DFT results

Crystal & Symmetry & System & Method & Result \\
\hline
Sr$_{3}$RhN$_{3}$ & No. 176 & Co dopant on a Rh site, 1 in every 4 substituted & v2-sregTM & density of states within about 0.4 eV of the Fermi level 0.614 states/eV per atom; spin polarisation near the Fermi level 4.87 %; net spin moment of the cell 2.885 μB; largest spin moment on one atom 1.872 μB \\
Nb2Pt3 & C2/m & - & HSE & density of states within about 0.4 eV of the Fermi level 0.475 states/eV per atom \\